First-principles data

Crystal & Symmetry & Theory & Remark & Result \\
\hline
ZnHg₂BeSeTe₃ & Pm, no. 6 & PET-MAD-S 1.6 (machine-learned potential) & - & G_H 20.03 GPa; isotropic Young's modulus in the Voigt–Reuss–Hill (VRH) scheme 52.46 GPa; Γ-point frequency of the computational cell's topmost phonon branch 473.8 cm-1; mixing enthalpy with respect to Pmm2 Hg₃ZnSeTe₃ and Pmm2 Be₃ZnSeTe₃ 7.716 meV per atom; VRH Poisson's ratio 0.309; polycrystalline P-wave velocity 3.267 km/s \\
Zr3Co3Zn2Hg & Amm2 & r2SCAN & doubtful & G_H 46.31 GPa; isotropic Young's modulus in the Voigt–Reuss–Hill (VRH) scheme 124.2 GPa; Γ-point frequency of the computational cell's topmost phonon branch 237.7 cm-1; VRH Poisson's ratio 0.341; polycrystalline P-wave velocity 4.613 km/s; transverse acoustic velocity v_T in polycrystalline form 2.269 km/s \\